At the DFT-LDA level, elpasolite K2NaAlF6 ((111) in-plane biaxial strain of -0.75%) shows a strain energy of 0.547 meV/atom and an average in-plane stress (σxx + σyy)/2 (tensile > 0) of -0.941 GPa. At the GGA-PBE level, InN (space group F-43m) (-2.4% biaxial strain in the (001) plane, other dimensions held) shows a strain energy of 16.18 meV/atom and an average in-plane stress (σxx + σyy)/2 (tensile > 0) of -6.950 GPa. According to GGA-PBE, Co3NiSi4 (space group P21, #4) ((100) in-plane biaxial strain of +4.5%, no out-of-plane cell relaxation) has a strain energy of 57.13 meV/atom and an average in-plane stress (σxx + σyy)/2 (tensile > 0) of 16.26 GPa. According to PET-OMat-S+D3(BJ) (machine-learned potential), BiSbSe3 (space group Pnma, #62) (uniaxial strain ε = -1% along [010]) has a strain energy of 0.420 meV/atom and a stress along the uniaxial loading direction (positive for tension) of -0.523 GPa. At the Stillinger-Weber (force field) level, Cd3Zn2S3Se2 (space group R3m, #160) (uniaxial strain ε = -3% along [1-100]) shows a strain energy of 6.867 meV/atom and a stress along the uniaxial loading direction (positive for tension) of -2.978 GPa. According to PET-OMat-S (machine-learned potential), a sheet of ZrPtS2Se2 (biaxially strained in plane by +0.75%) has a strain energy of 0.957 meV/atom and an avg. in-plane σ2D (tension > 0) of 0.537 N/m. At the MACE-MPA-0 (machine-learned potential) level, PtNi3SiGe3 (space group Pm, #6) ((001) in-plane biaxial strain of -3%) shows a strain energy of 16.58 meV/atom and an average in-plane stress (σxx + σyy)/2 (tensile > 0) of -6.347 GPa. According to GGA-PBE, TiSi2O6 (space group C2, #5) ((001) in-plane biaxial strain of -0.75%) has a strain energy of 0.342 meV/atom and an average in-plane stress (σxx + σyy)/2 (tensile > 0) of -0.486 GPa. According to GGA-PBEsol, AuAg3In (space group R3m, #160) ((0001) in-plane biaxial strain of +3%) (remark: doubtful) has a strain energy of 14.04 meV/atom. At the GGA-PBEsol level, Li2TaNbO6 (space group R-3, #148) ((0001) in-plane biaxial strain of -2%) shows a strain energy of 7.257 meV/atom and an average in-plane stress (σxx + σyy)/2 (tensile > 0) of -5.186 GPa. According to PET-OMat-S (machine-learned potential), AuCuIn2Sn4 (space group P-3m1) (-2.4% biaxial strain in the (10-10) plane) has a strain energy of 3.019 meV/atom and an average in-plane stress (σxx + σyy)/2 (tensile > 0) of -0.697 GPa. According to SevenNet-l3i5 (machine-learned potential), Fe3Co3Pd2Ni4 (space group Cm, #8) (uniaxial strain ε = +1.2% along [100]) has a strain energy of 1.023 meV/atom and a stress along the uniaxial loading direction (positive for tension) of 2.320 GPa.